compound	space group	functional	reflectivity (450 nm) [%]	reflectivity (550 nm) [%]	reflectivity (633 nm) [%]	reflectivity (650 nm) [%]
hexagonal La2PtIn3	P6_3/mmc, no. 194	DFT-r2SCAN	54	58	57	57